Computed values

CaRhGa5 (P4/mmm) was studied in DFT (r2SCAN), where its resistivity–mean free path product along the worst axis equals 19.6 ×10⁻¹⁶ Ω m².
Within DFT (r2SCAN), monoclinic ScMg2Ag6 (C2/c, #15) is found to have a resistivity–mean free path product along the worst axis of 19.7 ×10⁻¹⁶ Ω m².
TiRhPd2 (P4/mmm) was studied in DFT (r2SCAN), where its resistivity–mean free path product along the worst axis equals 12.8 ×10⁻¹⁶ Ω m².
Within DFT (r2SCAN), tetragonal CaIn6Ga (P4/mmm, #123) is found to have a resistivity–mean free path product along the worst axis of 12.4 ×10⁻¹⁶ Ω m².
Within DFT (r2SCAN), hexagonal Y3Mg3AgZn2 (P-62m, #189) is found to have a resistivity–mean free path product along the worst axis of 25.6 ×10⁻¹⁶ Ω m².
Within DFT (r2SCAN), Pd7Ag4Au (P-1) is found to have a resistivity–mean free path product along the worst axis of 18.7 ×10⁻¹⁶ Ω m².
tetragonal Ru2CrAl (P4/mmm, #123) was studied in DFT (r2SCAN), where its resistivity–mean free path product along the worst axis equals 189 ×10⁻¹⁶ Ω m².
Within DFT (r2SCAN), tetragonal Sc4NiAu3 (P4/mmm, #123) is found to have a resistivity–mean free path product along the worst axis of 10.9 ×10⁻¹⁶ Ω m².
tetragonal CoRh5Ir2 (I4/mmm, #139) was studied in DFT (r2SCAN), where its resistivity–mean free path product along the worst axis equals 8.37 ×10⁻¹⁶ Ω m².
monoclinic Sr8Mg2Ga (C2/m, #12) was studied in DFT (r2SCAN), where its resistivity–mean free path product along the worst axis equals 70.3 ×10⁻¹⁶ Ω m² and its degree of transport spin polarisation equals -72 %.
Within DFT (r2SCAN), monoclinic SrPdO(PO4) (C2/c, #15) is found to have a resistivity–mean free path product along the worst axis of 588 ×10⁻¹⁶ Ω m².
Within DFT (r2SCAN), Y4Al2O (I4/mmm) is found to have a resistivity–mean free path product along the worst axis of 63.3 ×10⁻¹⁶ Ω m².
Within DFT (r2SCAN), AgIn2GaSn (P4/nmm) is found to have a resistivity–mean free path product along the worst axis of 18.1 ×10⁻¹⁶ Ω m².
Within DFT (r2SCAN), tetragonal ScMnPd6 (P4/mmm, #123) is found to have a resistivity–mean free path product along the worst axis of 16.8 ×10⁻¹⁶ Ω m².
hexagonal Zr4GaC2As (P-6m2, #187) was studied in DFT (r2SCAN), where its resistivity–mean free path product along the worst axis equals 56.5 ×10⁻¹⁶ Ω m².
SnNb3Se6 (P6322) was studied in DFT (r2SCAN), where its resistivity–mean free path product along the worst axis equals 331 ×10⁻¹⁶ Ω m².